Compound  Symmetry  System  Theory  Remark  Magnetic moment [μ_B/atom]
Fe$_2$Pd$_5$  C2/c, no. 15  -  HISS  -  1.14
FrK$_2$CrO$_4$(1 0 0) surface  I$\bar{4}$2m, no. 121  film thickness 9.6 Å  r2SCAN  -  0.12
Ag$_2$Cu$_3$  -  (101) surface slab, about 8 Å thick, with titanium in place of the outermost silver  HSE12  -  0.31
NiAlS$_2$  I$\bar{4}$2d, no. 122  -  r2SCAN  -  0.25
V$_3$Fe$_4$Ga  Pmmm, no. 47  -  PBEsol  -  0.16
MnFeAs  F-43m  (110) surface, 7.7 Å film  MS-PBEl  doubtful  0.66
MnPd$_4$Al$_5$(1 1 0) surface  P4/mmm, no. 123  film thickness 8.5 Å  r2SCAN  -  0.34
Pd13Ni2  P-1  -  r2SCAN  -  0.46
FeCoGe4  Cmmm  -  PBEsol  -  0.05
FeCo$_3$Ge(0 0 1) surface  Cmcm, no. 63  film thickness 7.9 Å  r2SCAN  -  1.60
TiMnS$_4$  P2/m, no. 10  2D sheet, layer count 2  PBEsol+SOC  -  0.49
PtPd$_2$Ni$_4$(11$\bar{2}$0) surface  R3m, no. 160  film thickness 5.3 Å  PBEsol  -  0.58